Computed values

tetragonal O₂Sc₂Te in I4/mmm, No. 139 / r²SCAN+SOC (remark: The undoped crystal's own electrons and holes change the coefficient by 10 μV/K or more up to 10¹⁹ per cm³ at 600 K and up to 10²⁰ at 900 K, and the second set's often at heavier doping and lower temperature too. Those values hang on the gap, and on giving electrons and holes the same relaxation time. r2SCAN usually makes a gap too narrow. HSE06 gives these bands a gap of 0.55 eV) / thermoelectric power of the undoped crystal parallel to the a axis at 300 K: 436 μV K⁻¹ / thermoelectric power of the undoped crystal parallel to the a axis at 600 K: 266 μV K⁻¹ / thermoelectric power of the undoped crystal parallel to the a axis at 900 K: 209 μV K⁻¹ / intrinsic c-axis thermopower at 300 K: 479 μV K⁻¹ / intrinsic c-axis thermopower at 600 K: 343 μV K⁻¹ / intrinsic c-axis thermopower at 900 K: 282 μV K⁻¹
monoclinic niobium(IV) chloride in C2/m, No. 12, electrons / HSE06+SOC / thermoelectric power (TEP) at 900 K with doping of 1e+18 per cubic centimetre: -746 μV K⁻¹ / thermoelectric power (TEP) at 900 K with doping of 1e+19 per cubic centimetre: -548 μV K⁻¹ / thermoelectric power (TEP) at 900 K with doping of 1e+20 per cubic centimetre: -350 μV K⁻¹ / thermoelectric power (TEP) at 900 K with doping of 1e+21 per cubic centimetre: -152 μV K⁻¹
tetragonal silver cadmium indium sulfide AgCd₂InS₄ in I4̄2m, No. 121 / r²SCAN+rVV10 and r²SCAN / wavenumber ν̃ of the most intense IR line: 235 cm⁻¹ / intensity of the strongest infrared line: 738 km/mol / summed IR intensity ΣI_IR: 2142 km/mol / highest polar LO phonon frequency: 337 cm⁻¹
Zr8C4O in P-4m2 / r2SCAN meta-GGA / orientation-averaged linear CTE (100 K): 2.9 ×10⁻⁶ K⁻¹ / orientation-averaged linear CTE (200 K): 5.2 ×10⁻⁶ K⁻¹ / orientation-averaged linear CTE (300 K): 6.3 ×10⁻⁶ K⁻¹ / orientation-averaged linear CTE (400 K): 6.8 ×10⁻⁶ K⁻¹ / orientation-averaged linear CTE (500 K): 7.1 ×10⁻⁶ K⁻¹ / orientation-averaged linear CTE (700 K): 7.4 ×10⁻⁶ K⁻¹